First-principles data

- RhSb2O6 in P42/mnm: r²SCAN imaginary part of the interband dielectric function at 0.5 eV 6.4, imaginary part of the interband dielectric function at 0.75 eV 11, imaginary part of the interband dielectric function at 1 eV 7.8, imaginary part of the interband dielectric function at 1.25 eV 3.5, imaginary part of the interband dielectric function at 1.5 eV 3.3, imaginary part of the interband dielectric function at 2 eV 2.9
- MgAu5 in P-62m: r²SCAN mean Bader basin volume V_Bader of Mg 5.6 Å3, mean Bader basin volume V_Bader of Au 19.8 Å3
- K2UO2Br4 in C2/m: r2SCAN+rVV10 E_f -2.2 eV per atom
- Ca2TaIr4Ga3 in P-4m2: r²SCAN plasma energy 3.46 eV, rms band velocity at the Fermi level 4.55 ×10⁵ m/s, ρ0 × λ 20.4 ×10⁻¹⁶ Ω m², minimum unscreened plasma frequency 2.14 eV, maximum plasma frequency 3.95 eV, resistivity–mean free path product along the best axis 16.0 ×10⁻¹⁶ Ω m²
- AgTiO(PO4) in C2/c: r²SCAN number of 4d electrons per silver atom in filled states 9.9, occupied Ag 4d band center relative to the valence band maximum -1.19 eV, number of 3d electrons per titanium atom in filled states 1.9, occupied Ti 3d band center relative to the valence band maximum -4.46 eV, number of 3p electrons per phosphorus atom in filled states 1.0, occupied P 3p band center relative to the valence band maximum -6.54 eV
- CaMgAg in C2/m: r²SCAN spectral reflectance R(λ) at 450 nm 75 %, spectral reflectance R(λ) at 550 nm 80 %, spectral reflectance R(λ) at 633 nm 79 %, spectral reflectance R(λ) at 650 nm 79 %
- RuOF2 in P21/c: HSE magnitude of the largest Ru magnetic moment within atomic spheres 0.87 μ_B, magnitude of the largest O magnetic moment within atomic spheres 0.22 μ_B
- CoRhTe4 in P2/m: r2SCAN+rVV10 average volume per atom 23 Å³/atom
- Rh2Pt5Cu2 in C2/m: r²SCAN ⟨q_Bader⟩(Rh) 0.14 e, ⟨q_Bader⟩(Pt) -0.21 e, ⟨q_Bader⟩(Cu) 0.39 e
- ordered Ta0.8Nb0.2Ru in P4/mmm: r²SCAN spectral reflectance R(λ) at 450 nm 55 %, spectral reflectance R(λ) at 550 nm 53 %, spectral reflectance R(λ) at 633 nm 51 %, spectral reflectance R(λ) at 650 nm 51 %
- Ta11Ru in Immm: r²SCAN abs. cross section per particle volume (small sphere in water, 400–700 nm) 14 μm²/μm³, abs. cross section per particle volume (small sphere in water, 700–1350 nm) 4.9 μm²/μm³
- AmCm4O10 in R-3m: r²SCAN Am spin moment magnitude (with SOC) 4.17 μ_B, size of the spin moment μS per curium atom with spin-orbit interaction included 5.75 μ_B, O spin moment magnitude (with SOC) 0.15 μ_B, net spin magnetisation including spin-orbit coupling 28.12 μB per formula unit